Calculations on v(N)× in Ti₆Ga₂N [P4/mmm] (36 atoms per supercell, pure elements as reference) with DFT (r2SCAN) yield a ΔE_f of 4.05 eV.